HISS+SOC gives LiNi₄Hf (F4̄3m, no. 216) a calculated Eg of 0.00 eV. HSE06+D3 predicts that C₆H₁₁NO₅ (P1, no. 1) (at 2 gigapascals) has a calculated Eg of 6.49 eV. HSE predicts that SnMnS₄ (P2/m, no. 10) (spins antiparallel between neighbouring (001) planes) has a calculated Eg of 0.78 eV. HSE predicts that Ni₂LaS₄ (I4₁/a, no. 88) (spins antiparallel between neighbouring (110) planes) (remark: doubtful) has a calculated Eg of 0.98 eV. GGA-PBEsol gives TaIr2 (Fd-3m) (on the lattice of TaCo2) a calculated Eg of 0.00 eV. HISS predicts that NaHSe (P2₁/m, no. 11) ([001]–[010] shear strain: +2.25%) has a calculated Eg of 3.99 eV. HSE gives Zr₂Sr₃O₇ (I4/mmm, no. 139) a calculated Eg of 4.78 eV. HSE predicts that In₄ScY₃ (Im3̄m, no. 229) has a calculated Eg of 0.00 eV. GGA-PBEsol predicts that alpha-V₂Mg₂O₇ (uniaxially strained by -2% along [010]) has a calculated Eg of 3.20 eV. HSE predicts that TaAuBr₆ (R3̄, no. 148) has a calculated Eg of 1.65 eV. QSGW predicts that Kr (Im3̄m, no. 229) has a calculated Eg of 12.51 eV. In experiments on Kr (solid, Fm-3m), the band gap is 11.7 eV. HSE gives YF₃ (Pmmn, no. 59) a calculated Eg of 9.17 eV.